DFT results

Within LDA, SnCd₂HgS₄ (I4̄) (remark: doubtful: the cell and its end members may not have kept one structure) is found to have an energy of mixing from SnHg3S4 and SnCd3S4 in the I-42m structure of 0.688 meV/atom.